Simulation summary

## W monomer at an A step (square microfacet) on Ru(0001)
RPBE results
remark: the same calculation in r2SCAN+rVV10 missed its lab check on metal adatoms; the adatom is metastable, as it's lower once it enters or rearranges the surface
E$_{ads}$ at the step foot (vs. free atom, negative = bound): -7.190 eV